Simulation summary

GeSi<sub>3</sub>C<sub>4</sub> (110) surface (Pmn2<sub>1</sub>, No. 31) by r2SCAN+rVV10 => surface energy 2.9 J/m^2
PtTlSb (210) surface (F-43m, No. 216) by r2SCAN+rVV10 => surface energy 0.6 J/m^2
YPd<sub>5</sub>Hg<sub>4</sub> (010) surface (Cmmm, No. 65) by r2SCAN => surface energy 0.4 J/m^2
WO<sub>2</sub>F<sub>2</sub> (tungsten difluoride dioxide) (Cmcm, No. 63), (001) slab by r2SCAN+rVV10 => surface energy 0.2 J/m^2